Calculated properties

Task: estimate the HSE06+D3(BJ) result for HfZrTiSSe5 (P1).
Answer: formation energy from the elements -1.5 eV atom⁻¹

Task: estimate the DFT-PBEsol result for Al₄N₂PSb (Pm, #6).
Answer: formation energy from the elements -0.6 eV atom⁻¹

Q: What does WC give for AlCuRu₂ (P4/mmm, #123) (remark: doubtful: it includes the strain energy of another functional's geometry)?
A: The formation energy from the elements is -0.1 eV atom⁻¹.

Q: What does PET-MAD-S 1.6+D3(BJ) (machine-learned potential) give for CaAg2SiS4 (I222)?
A: The formation energy from the elements is -1.0 eV atom⁻¹.

Task: estimate the MACE-MPA-0 (machine-learned potential) result for ZrZn6 (Fm-3m).
Answer: formation energy from the elements 0.0 eV atom⁻¹

Task: estimate the DFT-PBEsol result for NiRhMo₂ (Pmmm, #47).
Answer: formation energy from the elements -0.1 eV atom⁻¹

Q: What does TM give for Zn₂ZrY (Fm-3m, #225)?
A: The formation energy from the elements is -0.2 eV atom⁻¹.

Q: What does r2SCAN+rVV10 give for Co₂MoTi₂Ta (Fmm2, #42)?
A: The formation energy from the elements is -0.2 eV atom⁻¹.

Task: estimate the DFT-PBEsol result for InZnRuZr (F-43m, #216).
Answer: formation energy from the elements -0.2 eV atom⁻¹

Q: What does DFT (r2SCAN) give for Ag₄CaP₂ (R-3m, #166)?
A: The formation energy from the elements is -0.3 eV atom⁻¹.

Q: What does DFT (r2SCAN) give for InNbO₂ (R-3m, #166)?
A: The formation energy from the elements is -1.8 eV atom⁻¹.

Q: What does PET-OMat-S (machine-learned potential) give for Mn₄Ni₃Co (Im-3m, #229)?
A: The formation energy from the elements is -0.1 eV atom⁻¹.

Q: What does vdW-DF3-opt2 give for TaSnTiSe₆ (P3m1, #156)?
A: The formation energy from the elements is -0.7 eV atom⁻¹.

Task: estimate the PET-MAD-S 1.6+D3(BJ) (machine-learned potential) result for ordered K₀.₇₅Rb₀.₂₅F (Cmmm, #65).
Answer: formation energy from the elements -3.0 eV atom⁻¹

Task: estimate the DFT (r2SCAN) result for GaCuPt₂ (P4/mmm, #123).
Answer: formation energy from the elements -0.5 eV atom⁻¹

Q: What does r2SCAN+rVV10 give for Hf₄C₂SbP (P-6m2, #187)?
A: The formation energy from the elements is -1.1 eV atom⁻¹.

Task: estimate the DFT (r2SCAN) result for Ga2AlN2Sb (P3m1).
Answer: formation energy from the elements -0.5 eV atom⁻¹

Q: What does WC give for powellite (MoCaO₄) (remark: doubtful: it includes the strain energy of another functional's geometry)?
A: The formation energy from the elements is -2.6 eV atom⁻¹.
Experimentally, MoCaO4 (I41/a) has a formation enthalpy of -369.5 kcal/mol, or -2.671 eV/atom (298 K).

Task: estimate the r2SCAN+rVV10 result for Cu₂Pd₂Pt₂FeCr (C222, #21) (remark: not the ground state).
Answer: formation energy from the elements -0.2 eV atom⁻¹

Q: What does PET-OMat-S (machine-learned potential) give for Rh5Sn3 (Cmmm)?
A: The formation energy from the elements is -0.4 eV atom⁻¹.

Q: What does DFT (r2SCAN) give for cubic SnBaO₃?
A: The formation energy from the elements is -2.5 eV atom⁻¹.

Task: estimate the PET-OMAD-S (machine-learned potential) result for Ga₂In₄P₃As₃ (P3m1, #156).
Answer: formation energy from the elements -0.2 eV atom⁻¹

Task: estimate the SevenNet-l3i5 (machine-learned potential) result for Al₄Rh₃W (Pmmm, #47).
Answer: formation energy from the elements -0.8 eV atom⁻¹

Q: What does BLYP give for RuTa₂N (P-6m2, #187)?
A: The formation energy from the elements is -0.6 eV atom⁻¹.

Q: What does DFT-PBEsol give for CuCo₂Zr₂ (Immm, #71)?
A: The formation energy from the elements is -0.3 eV atom⁻¹.

Q: What does SevenNet-l3i5 (machine-learned potential) give for SnY₂N (R-3m, #166)?
A: The formation energy from the elements is -1.2 eV atom⁻¹.

Task: estimate the r2SCAN+rVV10 result for Sn₂Sr₃O₇ (Cmmm, #65).
Answer: formation energy from the elements -2.5 eV atom⁻¹

Q: What does OFR2 give for Zn₂MgSe₃ (P31m, #157)?
A: The formation energy from the elements is -0.9 eV atom⁻¹.

Task: estimate the DFT-PBEsol result for SnHgAg₂S₂Te₂ (Fmm2, #42).
Answer: formation energy from the elements -0.1 eV atom⁻¹

Task: estimate the r2SCAN+SOC result for ZnIn₂Hf (I-4m2, #119).
Answer: formation energy from the elements -0.1 eV atom⁻¹

Task: estimate the TM result for Al4BNP4 (R3m) (remark: doubtful: it includes the strain energy of another functional's geometry).
Answer: formation energy from the elements -0.4 eV atom⁻¹

Q: What does r2SCAN+SOC give for CdZnSi2SbP3 (P1)?
A: The formation energy from the elements is -0.2 eV atom⁻¹.